Calculated properties

Ca$_{3}$MgCo$_{2}$Ni$_{6}$ (Pm, No. 6) | GGA-PBE | crystallographic density D$_{x}$ 5.65 g/cm³ | energy above the lowest-energy combination of other phases 46 meV per atom | crystal binding energy relative to isolated atoms 3.93 eV atom⁻¹ | density of states at the Fermi level 0.86 per eV per atom
Tl$_{3}$ScCl$_{6}$ (P2$_{1}$/c, No. 14) | r²SCAN+rVV10 | computed electronic band gap 3.50 eV
Ra(PF$_{6}$)$_{2}$ (P$\bar{1}$, No. 2) | r²SCAN+rVV10 | E$_{form}$ -3.18 eV atom⁻¹
Os$_{7}$IrB$_{2}$ (P3m1, No. 156) | GGA-PBE | magnetization M 0.00 μ_B/atom